First-principles data

We ran r²SCAN+rVV10//rev-vdW-DF2 on the reaction CH3CH2CHCH2* → CH3CHCHCH2* + H* on Rh(111) (remark: the same calculation in rev-vdW-DF2 missed its lab check; the slab's lower magnetic state isn't used) and found that its activation barrier relative to the adsorbed reactant is 0.29 eV and its TS energy vs. gas-phase reactant is -1.40 eV. We ran optB88-vdW//rev-vdW-DF2 on the bond scission of adsorbed MoOI₄ that gives MoI₄* and O* on molybdenum (321) (remark: the same calculation in rev-vdW-DF2 missed its lab check; only an estimate, as no saddle converged; further bonds break past the saddle) and found that its activation barrier relative to the adsorbed reactant is 0.13 eV and its TS energy vs. gas-phase reactant is -8.09 eV. We ran optB88-vdW//rev-vdW-DF2 on the reaction CHCHCCHO* → CHCHCCO* + H* on Cu(111) (remark: the same calculation in rev-vdW-DF2 missed its lab check) and found that its activation barrier relative to the adsorbed reactant is 1.05 eV. We ran rev-vdW-DF2 on the reaction Mo(NH3)(CO)* → Mo(CO)* + NH3* on Mo/N-terminated β-Mo2N(001) (remark: this method missed its lab check) and found that its activation barrier relative to the adsorbed reactant is 1.03 eV. We ran r²SCAN+rVV10//rev-vdW-DF2 on the reaction CH3CHCH* → CH3CCH* + H* on Ru(0001) (remark: the same calculation in rev-vdW-DF2 missed its lab check) and found that its activation barrier relative to the adsorbed reactant is 0.41 eV. When loss of one I atom from adsorbed SiClI₃ to the surface, forming SiClI₂* and I*, on Si-terminated TiSi₂ (C54) (111) is calculated with rev-vdW-DF2 (remark: this method missed its lab check), the activation barrier relative to the adsorbed reactant is 0.13 eV and the TS energy vs. gas-phase reactant is -0.60 eV. We ran rev-vdW-DF2 on the elementary reaction SiH₂I₂* → SiH₂I* + I* on Si-terminated MoSi₂(112) (tetragonal phase) at a preadsorbed Si coverage of 16.9 nm⁻² (1.24 nm² cell) (remark: this method missed its lab check on clean surfaces' barriers; the surface itself rearranges; the layer rearranges into a lower form than its reference; the layer has a lower arrangement that the search missed; counts from the reactant's rearranged layer) and found that its activation barrier relative to the adsorbed reactant is 0.19 eV and its reverse barrier height, Eb,rev, from products at infinite separation on the surface is 1.63 eV. When the reaction Ta((CH3)3CN)(N(CH3)2)3* → Ta(N(CH3)2)3* + (CH3)3CN* on Si-terminated TaSi2(10-12) is calculated with optB88-vdW//rev-vdW-DF2 (remark: the same calculation in rev-vdW-DF2 missed its lab check), the activation barrier relative to the adsorbed reactant is 1.22 eV and the TS energy vs. gas-phase reactant is -1.19 eV.